formula & system & method & minimum Cr-Co distance between adsorbate Cr and surface Co [Å] & minimum C-Co distance between adsorbate C and surface Co [Å] & minimum O-Co distance between adsorbate O and surface Co [Å] & largest change in Cr–C bond distance upon adsorption [Å] & largest change in C–O bond distance upon adsorption [Å] \\
\hline
Cr(CO)6 on the bare cobalt (0001) surface & coverage 1.19 × 10¹⁴ cm⁻², molecular state & r2SCAN+rVV10 & 2.54 & 1.87 & 2.10 & 0.283 & 0.087 \\